First-principles data

Task: estimate the LDA result for Ba₄SnPbO₈ (space group Cmmm).
Answer: highest Γ-point phonon frequency of the simulation cell 704.6 1/cm

Task: estimate the PBE result for a (110)-oriented surface of RhCuAl₂ (space group P4/mmm) (8.4 Å thick film).
Answer: calculated band gap 0.0 eV

Task: estimate the rSCAN result for Hg₂MgSeTe₂ (space group I4̄m2).
Answer: calculated band gap 0.4 eV

Task: estimate the HSE06@PBE result for Ta₂O₅ (space group Cmmm).
Answer: calculated band gap 4.0 eV
Measurements on Ta2O5 (phase not stated) find a band gap of 4.0 eV.

Q: What does LDA give for Li2BiAsO6 (space group R3)?
A: The bulk modulus B0 is 88 GPa.

Task: estimate the PET-OMAD-S+D3(BJ) (machine-learned potential) result for Pb₄HfZr₃S₁₂ (space group Pm).
Answer: S-wave velocity of the polycrystalline material 2.101 km/s and Debye temperature from elastic constants 249.2 K

Q: What does PBE give for Sn_As (site 2 of 3) in ordered InP₀.₂₅As₀.₇₅ (space group Cmm2) (x_Sn = 8.33%)?
A: The lattice parameter a is 8.689 Å, the lattice parameter b is 17.44 Å, the c is 6.171 Å, the average distance from the impurity site to the 4 nearest atoms is 2.793 Å and the relative change in mean atomic volume is 1.486 %.

Task: estimate the PBE result for L12 Ni3Pd (space group Pm-3m).
Answer: volume per atom 12 A^3/atom

Q: What does PBE give for Sc₄AlInN₆ (space group Pmmn)?
A: The volume per atom is 11 A^3/atom.

Q: What does optB88-vdW give for a (100)-oriented surface of FeB-type HfSi (space group Pnma) (3.5 Å thick film)?
A: The electronic density of states near the Fermi level (within about 0.2 eV) is 0.813 states/eV per atom.

Task: estimate the PBEsol result for the (001) surface of Sc2TaNbO8 (space group Immm) (10.3 Å film).
Answer: ionization potential (IP) 7.1 eV

Q: What does PBEsol give for a (112̄0)-oriented surface of CuPt-ordered GaAs₀.₅Sb₀.₅ (8.3 Å thick film)?
A: The mean distance to the closest neighbouring atom is 2.491 Å, the separation of the film's two opposite outermost atomic planes is 7.177 Å and the minimum distance between any two atoms is 2.434 Å.